Computed values

rutile titanium dioxide (P42/mnm, tetragonal), vacancy–Al defect pair (Va_O–Al_Ti), charge 0, spin 1/2, about C1 symmetry, nucleus: Ti with 6 O at 1.99 to 2.08 Å, with the most spin by HSE06 hybrid DFT (remark: hardly checked against measurements for such a metal; much of the isotropic part may be the PAW potential's error; the orbital term is left out, and may be large) → ⁴⁷Ti isotropic hyperfine coupling constant 30.9 MHz